Calculated properties

## Ti5Cu3 (P4/mmm), neutral Ti vacancy (site 3 of 3), 32-atom cell, Cu-rich
DFT (PBEsol) results
formation energy: 2.84 eV